DFT results

We ran PBEsol on MoTaNb₂C₂ (space group P3m1, no. 156) (remark: without LO-TO splitting) and found that its maximum zone-center phonon frequency (no LO-TO splitting) is 655 cm⁻¹.
We ran PBEsol on Cu₂NiSiSe₄ (space group Fmm2, no. 42) and found that its total magnetic moment per atom is 0.00 μB per atom.
When La₂AsS (space group P4/mmm, no. 123) is calculated with HISS (remark: without LO-TO splitting), the maximum zone-center phonon frequency (no LO-TO splitting) is 230 cm⁻¹.
When Cd₂Zn₂SeTe₃ (space group P4̄m2, no. 115) is calculated with LDA, the elastic stiffness constant C13 is 45.13 GPa, the elastic stiffness constant C33 is 70.09 GPa, the elastic stiffness constant C44 is 25.85 GPa, the isotropic Poisson ratio (VRH) is 0.336, the aggregate compressional wave velocity VP is 3.642 km s⁻¹ and the transverse wave speed cT in a polycrystalline solid is 1.811 km s⁻¹.
When TiMoSiC₃ (space group P3m1, no. 156) is calculated with HSE06, the cell volume per atom is 11.9 Å3/atom.
We ran optB86b-vdW on AgTlTe (space group P4/nmm) and found that its computed electronic band gap is 0.38 eV.
When KNaCdSe₂ (space group I4̄m2, no. 119) (in the KNaCdTe₂ lattice) is calculated with r2SCAN+D3(BJ) (remark: without LO-TO splitting), the maximum zone-center phonon frequency (no LO-TO splitting) is 226 cm⁻¹.
When ZrAgCuSn (space group F4̄3m, no. 216) is calculated with r2SCAN, the cell volume per atom is 18.2 Å3/atom.
We ran PBEsol on MgPb₄S₅ (space group R3m, no. 160) and found that its heat of formation is -0.53 eV per atom.
When CaCoPtO₆ (space group P312, no. 149) (in the CaIrPtO₆ lattice) is calculated with optB88-vdW, the density of states N(E) averaged over approximately EF ± 0.2 eV is 0.625 states/eV per atom, the spin polarisation in the vicinity of the Fermi level is -60.98 % and the largest local spin magnetic moment μ_spin is 0.966 Bohr magnetons.
Measurements on unstrained SnO2 (cassiterite, P42/mnm) find a refractive index of 1.9968 (at 589 nm, anisotropic crystal). Measurements on unstrained SnO2 (rutile, P42/mnm) find an electronic permittivity of 4 (directional average). When alpha-PbO2-type stannic oxide (space group Pbcn, no. 60) (strained +5.4% in shear between [010] and [100]) is calculated with r2SCAN+D3(BJ)-ATM, the softest optical mode frequency at q = 0 (negative if unstable) is 141.7 cm⁻¹, the mean high-frequency relative permittivity is 4.205 and the polarization-averaged long-wavelength refractive index is 2.051.
When BaInAl2Ge (space group Imm2) is calculated with HSE06, the density of states N(E) averaged over approximately EF ± 0.2 eV is 0.279 states/eV per atom.